## TiW2B6 [#166], neutral antisite tungsten on the titanium sublattice (WTi), 36-site supercell
r2SCAN results
density of states within about 0.4 eV of the Fermi level: 0.369 states/eV per atom

## β-LiPb, (110) surface plane, 12.6 Å thin film
PBEsol results
remark: doubtful: it includes the strain energy of another functional's geometry
surface energy: 0.6 J/m²

## MgSiTe3 [#160], aluminum at the silicon position (AlSi), substitution level 1/7
rVV10 results
density of states within about 0.4 eV of the Fermi level: 0.542 states/eV per atom

## MgZnO2 [#26]
SevenNet-l3i5 (machine-learned potential) results
bulk modulus: 120 GPa

## Ni [#225], (110) surface plane, 6.1 Å thin film
PBEsol results
net magnetic moment: 0.7 μB per atom

## In5AlN6 [#156], neutral indium monovacancy (VIn) (site 1 of 5), 36-site supercell
r2SCAN+D3(BJ) results
net spin moment of the cell: 3 μB
largest spin moment on one atom: 0.674 μB

## PdNi7Ge4Si4 [Pm]
r2SCAN results
formation energy: -0.4 eV per atom

## ScInN2 [#123], (110) surface plane, 11.4 Å thin film
PET-MAD-S 1.6 (machine-learned potential) results
surface energy: 1.1 J/m²

## monoclinic Ga2Se3, (010) surface plane, 5.8 Å thin film
PBEsol results
mean distance to the nearest neighbour: 2.366 Å
distance between the film's outermost nuclei: 4.066 Å
shortest distance between two atoms: 2.335 Å

## YZnGaO4 [#160], indium at the zinc position (InZn), substitution level 1/4
vdW-DF2 results
remark: doubtful: it includes the strain energy of another functional's geometry
substitution energy: 1.5 eV

## Pt2SSe3 [#6]
rev-vdW-DF2 results
mean spacing of the layers: 4.968 Å

## MgCd, film with its surfaces parallel to the (110) planes, ~8 Å thick, outermost Cd replaced by Ca
LDA results
density of states within about 0.2 eV of the Fermi level: 0.479 states/eV per atom